Computed values

1. As2SiZn [No. 33]: hybrid DFT (HSE06) calculated min. direct gap 1.89 eV [experiment: As2SiZn (I-42d): smallest direct gap = 2.12 eV (300 K, reflectance spectra)]
2. Co2Sn5 [C2/c]: DFT (r2SCAN) rigidity modulus 32 GPa, Young's modulus 85 GPa
3. InO6Sc3 [No. 206]: DFT (r2SCAN) ΔEf -3.33 eV per atom
4. Na2NiO4Ti [No. 15]: r2SCAN+U ΔEf -2.31 eV per atom